Simulation summary

When Na2TlCl3 [Pmc21] is calculated with r2SCAN+rVV10, the electron density of states mass is 0.97 m_e, the effective density of conduction states at 300 K is 2.4e+19 per cm³, the distance to the next conduction band is 0.79 eV, the hole mass is 1.8 m_e, the hole density of states mass is 1.6 m_e and the effective density of valence states at 300 K is 5.2e+19 per cm³. When Co<sub>2</sub>Fe<sub>7</sub>Hf<sub>3</sub> [R-3m] is calculated with r2SCAN + SOC, the orbital moments (spins along c, Co) is 0.142 μB and the orbital moments (spins along a, Co) is 0.089 μB.